DFT-r2SCAN gives He$_\text{i}$ in platinum in Fm$\bar{3}$m (p(He) = 1 bar, compound formation neglected) (remark: not checked against measurements; run without spin, though r2SCAN would give the crystal moments) a common logarithm of the equilibrium He-to-host atom ratio in solid solution at 100 °C of -73.8, a common logarithm of the equilibrium He-to-host atom ratio in solid solution at 400 °C of -43.3 and a common logarithm of the equilibrium He-to-host atom ratio in solid solution at 800 °C of -29.2.

PBEsol on rescaled r2SCAN geometries gives He$_\text{i}$ in rhodium aluminide in Pm$\bar{3}$m (p(He) = 1 bar, compound formation neglected) (remark: not checked against measurements) a common logarithm of the equilibrium He-to-host atom ratio in solid solution at 100 °C of -78.7, a common logarithm of the equilibrium He-to-host atom ratio in solid solution at 400 °C of -46.0 and a common logarithm of the equilibrium He-to-host atom ratio in solid solution at 800 °C of -30.9.

DFT-r2SCAN predicts that interstitial He in RhSi in Pnma (under 1 bar of He, if no compound forms) (remark: not checked against measurements) has a common logarithm of the equilibrium He-to-host atom ratio in solid solution at 100 °C of -58.9, a common logarithm of the equilibrium He-to-host atom ratio in solid solution at 400 °C of -35.7 and a common logarithm of the equilibrium He-to-host atom ratio in solid solution at 800 °C of -24.9.